Computed values

With ωB97M-V//r2SCAN+rVV10, we obtain for the reaction SiMe3(NMe2) → SiMe3* + NMe2* (dissociative adsorption) on bare α-quartz SiO2(0001), closed by siloxane bridges (in-plane supercell area 1.44 nm²) (remark: r2SCAN+rVV10 missed its lab check on barriers; may be largely strain) an activation barrier from the adsorbed state of 3.39 eV, an E_TS relative to separated reactants of 2.82 eV, a reverse activation barrier E_a(rev) of 0.07 eV and an overall energy barrier (largest rise from any state to a later one) of 3.39 eV.